First-principles data

We ran r2SCAN molecular dynamics on the recoil ejection of H from the surface of H-covered Si(111) with one H adsorbed on each first-layer Si atom (kick 25° from the outward normal at a random open azimuth to the outermost H, which has 1 H-Si bond to the surface, 1.15 nm² cell at 0 K, single trajectory after a 3.886 eV recoil) and found that its greatest force pulling the H back is 2.88 eV/Å, its rise of the H at the greatest force is 0.48 Å, its angle of its flight from the normal (as the H comes clear) is 52 degrees, its kinetic energy of its lateral motion (as the H comes clear) is 0.21 eV, its kinetic energy of the slab (as the H comes clear) is 0.02 eV and its largest displacement in the slab (as the H comes clear) is 0.09 Å.